compound & symmetry & case & functional & ρ₀λ product along a (constant mean free path approximation) [×10⁻¹⁶ Ω m²] & (ρ₀λ)_c, constant mean free path [×10⁻¹⁶ Ω m²] & resistivity scaling figure of merit ρλ (constant-λ approximation, from orientation-averaged σ) [×10⁻¹⁶ Ω m²] \\
\hline
LaB2C2 & #127 & r2SCAN-optimized geometry & LAK & 14.7 & 28.4 & 17.5 \\